DFT results

Task: estimate the HSE06 result for a neutral Nb-on-Ta antisite in HfTaNb (space group P3m1) (27-atom cell).
Answer: density of states N(E) averaged over approximately E_F ± 0.4 eV 0.998 states/eV per atom

Q: What does WC give for a neutral vacant Y site (next to 3 Hf, 12 Ni and 1 Y) in Y₃HfNi₈ (space group R3m) (simulation box of 36 atoms)?
A: The density of states N(E) averaged over approximately E_F ± 0.4 eV is 0.812 states/eV per atom.

Task: estimate the LDA result for a neutral vacant Y site in Mg₂YSnN (space group P4/mmm) (simulation box of 30 atoms).
Answer: density of states N(E) averaged over approximately E_F ± 0.4 eV 0.303 states/eV per atom

Task: estimate the r²SCAN+rVV10 result for the neutral H interstitial in La₆SiP₂Se₃ (space group C2/m) (simulation box of 36 atoms).
Answer: density of states N(E) averaged over approximately E_F ± 0.4 eV 0.341 states/eV per atom

Task: estimate the LDA result for O substituting for N (site 1 of 4) in HfZr7N8 (space group P-6m2) (12.5% O).
Answer: density of states N(E) averaged over approximately E_F ± 0.4 eV 0.303 states/eV per atom

Q: What does r²SCAN-L give for a Zn-on-Ta substitution in D022 tantalum trialuminide (on 1 of 9 sublattice sites)?
A: The density of states N(E) averaged over approximately E_F ± 0.4 eV is 0.230 states/eV per atom.

Q: What does HSE12 give for neutral antisite Sn on the Zr sublattice (14-fold site) in Zr₆Sn₂O (space group P4/mnc) (simulation box of 36 atoms)?
A: The density of states N(E) averaged over approximately E_F ± 0.4 eV is 0.469 states/eV per atom.

Q: What does PBEsol give for η-AuSn₄ (space group Ccce)?
A: The density of states N(E) averaged over approximately E_F ± 0.4 eV is 0.409 states/eV per atom.

Q: What does LDA give for Ca₂ScMoO₆ (space group C2/m)?
A: The density of states N(E) averaged over approximately E_F ± 0.4 eV is 0.405 states/eV per atom and the highest spin moment of any atom is 0.000 μB.

Q: What does HSE06 give for Pd substituting for Au in Mg2AuAg (space group Fm-3m) (1 in 16) (remark: doubtful)?
A: The density of states N(E) averaged over approximately E_F ± 0.4 eV is 0.235 states/eV per atom.

Task: estimate the r²SCAN result for Zr substituting for Nb in TiTaNbMo6 (space group Fmm2) (1 in 4).
Answer: density of states N(E) averaged over approximately E_F ± 0.4 eV 0.712 states/eV per atom

Task: estimate the r²SCAN+SOC result for a neutral vacant Cu site in Pt₃Cu₂ (space group P4/m) (simulation box of 30 atoms).
Answer: density of states N(E) averaged over approximately E_F ± 0.4 eV 0.906 states/eV per atom